Computed values

1. orthorhombic hafnium oxide [#29], La<sub>Hf</sub>-F<sub>O</sub> associate, charge +1, spin 1/2, on the O site with 3 Hf at a mean 2.10 Å, about C1 symmetry, nucleus: Hf with 7 O at 2.02 to 2.26 Å, 2.1 Å from the atom with the most spin: r2SCAN on HSE06 geometries (remark: a lower, rearranged state exists; the electron may be partly the host's own; the isotropic part lacks core polarization) ¹⁷⁷Hf isotropic hyperfine parameter a<sub>iso</sub> -21.7 MHz, dipolar ¹⁷⁷Hf hyperfine coupling constant T (A∥ = a<sub>iso</sub> + 2T) -0.80 MHz